DFT results

r²SCAN predicts that Pt substituting for Co in Zr5CoPb3 (P63/mcm) (1 in 4) has a density of states within about 0.4 eV of the Fermi energy of 0.826 states/eV per atom.
MS1 gives MoSe8Ta2W (No. 156) a density of states within about 0.4 eV of the Fermi energy of 0.346 states/eV per atom.
rSCAN predicts that Ag2Al2Mg (No. 2) has a density of states within about 0.4 eV of the Fermi energy of 0.262 states/eV per atom.
r2SCAN+SOC predicts that a neutral Sn vacancy (V_Sn) in OSn2Zr6 (No. 128) (36-atom cell) has a density of states within about 0.4 eV of the Fermi energy of 0.754 states/eV per atom.
r²SCAN gives In at the Sn position (In_Sn) in Au2BaSn (No. 194) (1 in 8) a density of states within about 0.4 eV of the Fermi energy of 0.458 states/eV per atom.
GGA-PBEsol gives Pb at the In position (Pb_In) (4-fold site) in Au2CuIn2Sn (No. 115) (1 in 8) a density of states within about 0.4 eV of the Fermi energy of 0.375 states/eV per atom.
BEEF-vdW predicts that a neutral Xe interstitial in BaMgAgGa (R3m) (32-atom cell) has a density of states within about 0.4 eV of the Fermi energy of 0.591 states/eV per atom.
revTPSS gives MgPtTe (No. 216) a density of states within about 0.4 eV of the Fermi energy of 0.176 states/eV per atom.
r2SCAN+SOC predicts that W at the Sc position (W_Sc) in InNSc2Y (No. 10) (1 in 12) has a density of states within about 0.4 eV of the Fermi energy of 0.484 states/eV per atom.
DFT-LDA gives Sb substituting for As (8-fold site) in Ca6As3O2 (Fmmm) (1 in 9) a density of states within about 0.4 eV of the Fermi energy of 0.516 states/eV per atom.
r²SCAN predicts that BaIn3Pt (No. 129) has a density of states within about 0.4 eV of the Fermi energy of 0.468 states/eV per atom.
r²SCAN predicts that neutral antisite Mo on the Cr sublattice (Mo_Cr) in CrHf2Mo3 (No. 166) (24-atom cell) has a density of states within about 0.4 eV of the Fermi energy of 0.566 states/eV per atom.
GGA-PBEsol gives B at the C position (B_C) (site 8 of 8) in C4HfNbV2 (No. 160) (12.5% B) a density of states within about 0.4 eV of the Fermi energy of 0.412 states/eV per atom.
r²SCAN gives MoP2Ti2 (No. 127) a density of states within about 0.4 eV of the Fermi energy of 0.559 states/eV per atom, an arithmetic mean of the Voigt and Reuss shear moduli of 107.6 GPa, a Young's modulus E in the Hill approximation of 269.2 GPa, an elastic stiffness constant C11 of 319.6 GPa, an elastic stiffness constant C12 of 96.88 GPa and an elastic stiffness constant C13 of 125.4 GPa.
GGA-PBEsol gives PdPt2Si2 (No. 127) a density of states within about 0.4 eV of the Fermi energy of 0.175 states/eV per atom, an arithmetic mean of the Voigt and Reuss shear moduli of 45.29 GPa, a Young's modulus E in the Hill approximation of 127.0 GPa, an elastic stiffness constant C11 of 271.1 GPa, an elastic stiffness constant C12 of 191.8 GPa and an elastic stiffness constant C13 of 193.4 GPa.
DFT-LDA predicts that neutral antisite Al on the Ge sublattice (Al_Ge) in AlGeNi4 (No. 26) (24-atom cell) has a density of states within about 0.4 eV of the Fermi energy of 0.571 states/eV per atom.
GGA-PBEsol predicts that neutral interstitial Au (Au_i) in AuGa3Pd4Sr2 (No. 115) (30-atom cell) (remark: doubtful: a label or description may not fit the structure that was computed) has a density of states within about 0.4 eV of the Fermi energy of 0.439 states/eV per atom.
GGA-PBEsol predicts that GaIn6Mg2 (No. 71) has a density of states within about 0.4 eV of the Fermi energy of 0.419 states/eV per atom.
GGA-PBEsol gives Cu at the Mg position (Cu_Mg) in Mg2PdZn5 (No. 139) (1 in 8) (remark: doubtful: the k-mesh, or the interpolation on it, may be too coarse) a density of states within about 0.4 eV of the Fermi energy of 0.278 states/eV per atom.
DFT-LDA predicts that Br6MnTlV (No. 149) has a density of states within about 0.4 eV of the Fermi energy of 0.480 states/eV per atom, a spin polarization P close to the Fermi level of 99.98 % and a highest spin magnetic moment among all atomic sites of 4.284 μ_B.
HSE gives TiS (P63/mmc) a density of states within about 0.4 eV of the Fermi energy of 0.362 states/eV per atom.
GGA-PBEsol predicts that Ti6Ir5 (Cmmm) has a density of states within about 0.4 eV of the Fermi energy of 0.856 states/eV per atom.
GGA-PBEsol gives Ta substituting for Fe in L12 Fe3Pt (Pm-3m) (1 in 24) a density of states within about 0.4 eV of the Fermi energy of 1.212 states/eV per atom, a spin polarization P close to the Fermi level of -24.50 %, a total spin magnetic moment of the cell of 58.83 μ_B and a highest spin magnetic moment among all atomic sites of 2.584 μ_B.
HSE gives S3SbSc4 (No. 194) a density of states within about 0.4 eV of the Fermi energy of 0.400 states/eV per atom.